Ta11W (Cmmm, #65), (010) facet, 20.8 Å thin film / HSE06 / computed bandgap 0.00 eV
ZrTi2MoZn2 (Cmmm) / N12 / average volume per atom 16.4 Å3/atom
HfCoPt2 (I4/mmm), (100) surface, 7.8 Å film / PBEsol / work function φ 4.55 eV
BaTlO6I (P312) / HSE06 / computed widest DOS gap near the Fermi level EF 3.378 eV / computed energy gap between occupied and unoccupied states 3.378 eV